a-Si₀.₆₈Al₀.₂₁Y₀.₁₁O₁.₈₄
functional: r²SCAN+rVV10
remark: a learned potential made the glass; this method failed its lab check; its conductivities tend to be low
Allen-Feldman thermal conductivity at 300 K: 0.903 W/(m K)
thermal diffusivity at 300 K: 0.486 mm²/s

an amorphous solid of 35.0% As, 65.0% Se by atoms
functional: r²SCAN+rVV10
remark: a learned potential made the glass; this method failed its lab check; its conductivities tend to be low
Allen-Feldman thermal conductivity at 300 K: 0.155 W/(m K)
thermal diffusivity at 300 K: 0.115 mm²/s

amorphous Si oxynitride with 95% N
functional: r²SCAN+rVV10
remark: a learned potential made the glass; this method failed its lab check; its conductivities tend to be low
Allen-Feldman thermal conductivity at 300 K: 1.49 W/(m K)
thermal diffusivity at 300 K: 0.716 mm²/s

a-Si₀.₆₄Al₀.₃₆OxNy (N/(N+O) = 0.55)
functional: r²SCAN+rVV10
remark: a learned potential made the glass; this method failed its lab check; its conductivities tend to be low
Allen-Feldman thermal conductivity at 300 K: 1.30 W/(m K)
thermal diffusivity at 300 K: 0.606 mm²/s

a-La₀.₇Ta₀.₃O₁.₈
functional: r²SCAN+rVV10
remark: a learned potential made the glass; this method failed its lab check; its conductivities tend to be low
Allen-Feldman thermal conductivity at 300 K: 0.710 W/(m K)
thermal diffusivity at 300 K: 0.323 mm²/s

a-Hf₀.₅₈Si₀.₄₂O₂
functional: r²SCAN+rVV10
remark: a learned potential made the glass; this method failed its lab check; its conductivities tend to be low
Allen-Feldman thermal conductivity at 300 K: 0.645 W/(m K)
thermal diffusivity at 300 K: 0.295 mm²/s

a-Si₀.₆₉La₀.₂₁Al₀.₁O₁.₈₄₅
functional: r²SCAN+rVV10
remark: a learned potential made the glass; this method failed its lab check; its conductivities tend to be low
Allen-Feldman thermal conductivity at 300 K: 0.731 W/(m K)
thermal diffusivity at 300 K: 0.385 mm²/s

a-Ta₀.₅₆Sc₀.₄₄O₂.₀₆
functional: r²SCAN+rVV10
remark: a learned potential made the glass; this method failed its lab check; its conductivities tend to be low
Allen-Feldman thermal conductivity at 300 K: 0.839 W/(m K)
thermal diffusivity at 300 K: 0.348 mm²/s

a-C₀.₆₄Si₀.₁₉B₀.₁₇ (2.982 g/cm3)
functional: r²SCAN+rVV10
remark: a learned potential made the glass; this method failed its lab check; its conductivities tend to be low
Allen-Feldman thermal conductivity at 300 K: 1.49 W/(m K)
thermal diffusivity at 300 K: 0.648 mm²/s

a-S₁₃Sb₄₀Se₄₇
functional: r²SCAN+rVV10
remark: a learned potential made the glass; this method failed its lab check; its conductivities tend to be low
Allen-Feldman thermal conductivity at 300 K: 0.184 W/(m K)
thermal diffusivity at 300 K: 0.138 mm²/s

amorphous C70H30 at 2.146 g/cm³
functional: r²SCAN+rVV10
remark: a learned potential made the glass; this method failed its lab check; its conductivities tend to be low
Allen-Feldman thermal conductivity at 300 K: 1.35 W/(m K)
thermal diffusivity at 300 K: 0.724 mm²/s

a-Ti₀.₈₃Zr₀.₁₇O₂
functional: r²SCAN+rVV10
remark: a learned potential made the glass; this method failed its lab check; its conductivities tend to be low
Allen-Feldman thermal conductivity at 300 K: 1.22 W/(m K)
thermal diffusivity at 300 K: 0.452 mm²/s

amorphous Ge33S67
functional: r²SCAN+rVV10
remark: a learned potential made the glass; this method failed its lab check; its conductivities tend to be low
Allen-Feldman thermal conductivity at 300 K: 0.222 W/(m K)
thermal diffusivity at 300 K: 0.170 mm²/s

a-Hf₀.₆₄Lu₀.₃₆OxNy (N/(N+O) = 0.5)
functional: r²SCAN+rVV10
remark: a learned potential made the glass; this method failed its lab check; its conductivities tend to be low
Allen-Feldman thermal conductivity at 300 K: 0.748 W/(m K)
thermal diffusivity at 300 K: 0.318 mm²/s

amorphous Nb68La32 oxide
functional: r²SCAN+rVV10
remark: a learned potential made the glass; this method failed its lab check; its conductivities tend to be low
Allen-Feldman thermal conductivity at 300 K: 0.684 W/(m K)
thermal diffusivity at 300 K: 0.320 mm²/s

a-Si₀.₇₈Y₀.₂₂OxNy (N/(N+O) = 0.73)
functional: r²SCAN+rVV10
remark: a learned potential made the glass; this method failed its lab check; its conductivities tend to be low
Allen-Feldman thermal conductivity at 300 K: 0.980 W/(m K)
thermal diffusivity at 300 K: 0.471 mm²/s

a-As₃₉Ge₂₄Se₃₇
functional: r²SCAN+rVV10
remark: a learned potential made the glass; this method failed its lab check; its conductivities tend to be low
Allen-Feldman thermal conductivity at 300 K: 0.168 W/(m K)
thermal diffusivity at 300 K: 0.117 mm²/s

a-Ge₂₃Se₂₉Te₄₈
functional: r²SCAN+rVV10
remark: a learned potential made the glass; this method failed its lab check; its conductivities tend to be low
Allen-Feldman thermal conductivity at 300 K: 0.123 W/(m K)
thermal diffusivity at 300 K: 0.104 mm²/s

a-O₀.₆Zn₀.₂Sn₀.₂
functional: r²SCAN+rVV10
remark: a learned potential made the glass; this method failed its lab check; its conductivities tend to be low
Allen-Feldman thermal conductivity at 300 K: 0.836 W/(m K)
thermal diffusivity at 300 K: 0.316 mm²/s

amorphous Sb11Se89
functional: r²SCAN+rVV10
remark: a learned potential made the glass; this method failed its lab check; its conductivities tend to be low
Allen-Feldman thermal conductivity at 300 K: 0.130 W/(m K)
thermal diffusivity at 300 K: 0.101 mm²/s

a-Sb₄₁Te₅₉
functional: r²SCAN+rVV10
remark: a learned potential made the glass; this method failed its lab check; its conductivities tend to be low
Allen-Feldman thermal conductivity at 300 K: 0.161 W/(m K)
thermal diffusivity at 300 K: 0.141 mm²/s

amorphous Zn68Ge19In13 oxide
functional: r²SCAN+rVV10
remark: a learned potential made the glass; this method failed its lab check; its conductivities tend to be low
Allen-Feldman thermal conductivity at 300 K: 0.701 W/(m K)
thermal diffusivity at 300 K: 0.270 mm²/s

a-Si₀.₄₁Al₀.₃₈Ca₀.₂₁OxNy (N/(N+O) = 0.5)
functional: r²SCAN+rVV10
remark: a learned potential made the glass; this method failed its lab check; its conductivities tend to be low
Allen-Feldman thermal conductivity at 300 K: 1.16 W/(m K)
thermal diffusivity at 300 K: 0.530 mm²/s

a-Hf₀.₇Al₀.₂₅Si₀.₀₅OxNy (N/(N+O) = 0.5)
functional: r²SCAN+rVV10
remark: a learned potential made the glass; this method failed its lab check; its conductivities tend to be low
Allen-Feldman thermal conductivity at 300 K: 0.757 W/(m K)
thermal diffusivity at 300 K: 0.317 mm²/s